PBEsol run on wurtzite AlN finished: hole mass (harmonic mean over directions) = 0.674 m_e